{"formula": "Be2ZnCdS4", "sg": "No. 6", "xc": "DFT-r2SCAN", "D_calc [g/cm³]": 3.739, "mean nearest-neighbor separation [angstrom]": 2.182, "lattice parameter a [angstrom]": 5.237, "lattice constant b [angstrom]": 3.663, "c [angstrom]": 7.503, "conventional-cell β [°]": 90.04}
{"formula": "Cd3Sb2", "sg": "No. 164", "xc": "DFT-r2SCAN", "D_calc [g/cm³]": 7.032, "mean nearest-neighbor separation [angstrom]": 2.956, "lattice parameter a [angstrom]": 4.559, "c [angstrom]": 7.620, "average distance from the Cd site to its first coordination shell [angstrom]": 3.017, "expt.": "Cd3Sb2 (monoclinic): density = 7.07 g/cm³"}
{"formula": "CdZn3Hg2S5Se", "sg": "No. 8", "xc": "DFT-HSE06", "D_calc [g/cm³]": 5.660, "mean nearest-neighbor separation [angstrom]": 2.434, "lattice parameter a [angstrom]": 17.72, "lattice constant b [angstrom]": 4.011, "c [angstrom]": 8.048, "conventional-cell β [°]": 103.2}
{"formula": "AlVO4", "sg": "Cmcm", "xc": "DFT-r2SCAN", "D_calc [g/cm³]": 3.652, "mean nearest-neighbor separation [angstrom]": 1.735, "lattice parameter a [angstrom]": 5.497, "lattice constant b [angstrom]": 8.065, "c [angstrom]": 5.822, "⟨d⟩ from the Al site to its 6 NNs [angstrom]": 1.916}
{"formula": "SP2O6F2", "sg": "No. 147", "xc": "HSE06+D3", "D_calc [g/cm³]": 2.786, "mean nearest-neighbor separation [angstrom]": 1.555, "lattice parameter a [angstrom]": 4.798, "c [angstrom]": 6.815, "⟨d⟩ from the S site to its 6 NNs [angstrom]": 1.901}
{"formula": "FeIr2Mg3", "sg": "P4/mmm", "xc": "DFT-r2SCAN", "remark": "not the ground state", "D_calc [g/cm³]": 9.377, "mean nearest-neighbor separation [angstrom]": 2.658, "lattice parameter a [angstrom]": 3.206, "c [angstrom]": 8.843, "average distance from the Mg site to its first coordination shell [angstrom]": 2.849}
{"formula": "K2Mg2AsP", "sg": "P4mm", "case": "1 + 1 superlattice", "xc": "DFT-r2SCAN", "D_calc [g/cm³]": 2.497, "mean nearest-neighbor separation [angstrom]": 2.915, "lattice parameter a [angstrom]": 4.493, "c [angstrom]": 7.666, "P–neighbour distance averaged over the 4 closest atoms [angstrom]": 2.639, "As–neighbour distance averaged over the 4 closest atoms [angstrom]": 2.694}
{"formula": "ZrSn2Ga", "sg": "No. 139", "xc": "DFT-r2SCAN", "D_calc [g/cm³]": 7.664, "mean nearest-neighbor separation [angstrom]": 3.019, "lattice parameter a [angstrom]": 4.270, "c [angstrom]": 9.468, "⟨d⟩ from the Sn site to its 12 NNs [angstrom]": 3.132}
{"formula": "HfSiC2", "sg": "Cm", "xc": "DFT-r2SCAN", "D_calc [g/cm³]": 7.423, "mean nearest-neighbor separation [angstrom]": 1.962, "lattice parameter a [angstrom]": 10.92, "lattice constant b [angstrom]": 3.275, "c [angstrom]": 5.861, "conventional-cell β [°]": 100.1}
{"formula": "ZrPt2In", "sg": "No. 225", "xc": "DFT-r2SCAN", "D_calc [g/cm³]": 13.66, "mean nearest-neighbor separation [angstrom]": 2.866, "lattice parameter a [angstrom]": 6.619, "⟨d⟩ from the Zr site to its 8 NNs [angstrom]": 2.866}
{"formula": "Au2Al2SeS3", "sg": "No. 5", "xc": "DFT-HSE06", "D_calc [g/cm³]": 5.960, "mean nearest-neighbor separation [angstrom]": 2.315, "lattice parameter a [angstrom]": 12.07, "lattice constant b [angstrom]": 5.729, "c [angstrom]": 5.732, "conventional-cell β [°]": 118.8}
{"formula": "TlCuAgInCl6", "sg": "No. 146", "xc": "DFT-r2SCAN", "D_calc [g/cm³]": 4.134, "mean nearest-neighbor separation [angstrom]": 2.469, "lattice parameter a [angstrom]": 6.719, "Cu–neighbour distance averaged over the 3 closest atoms [angstrom]": 2.242, "Ag–neighbour distance averaged over the 3 closest atoms [angstrom]": 2.697}
{"formula": "SrCaBiI", "sg": "No. 160", "xc": "DFT-r2SCAN", "D_calc [g/cm³]": 4.970, "mean nearest-neighbor separation [angstrom]": 3.288, "lattice parameter a [angstrom]": 4.806, "c [angstrom]": 23.23, "⟨d⟩ from the Bi site to its 6 NNs [angstrom]": 3.222}
{"formula": "Ba2GaTaO6", "sg": "No. 225", "xc": "DFT-r2SCAN", "D_calc [g/cm³]": 7.876, "mean nearest-neighbor separation [angstrom]": 2.173, "lattice parameter a [angstrom]": 8.062, "⟨d⟩ from the Ga site to its 6 NNs [angstrom]": 2.031}
{"formula": "TaPtAl", "sg": "No. 74", "xc": "DFT-r2SCAN", "D_calc [g/cm³]": 14.37, "mean nearest-neighbor separation [angstrom]": 2.659, "lattice parameter a [angstrom]": 5.081, "lattice constant b [angstrom]": 5.200, "c [angstrom]": 7.050, "⟨d⟩ from the Pt site to its 6 NNs [angstrom]": 2.554}
{"formula": "VPd5", "sg": "No. 65", "xc": "DFT-r2SCAN", "D_calc [g/cm³]": 11.01, "mean nearest-neighbor separation [angstrom]": 2.708, "lattice parameter a [angstrom]": 3.880, "lattice constant b [angstrom]": 11.64, "c [angstrom]": 3.893, "⟨d⟩ from the Pd site to its 12 NNs [angstrom]": 2.752}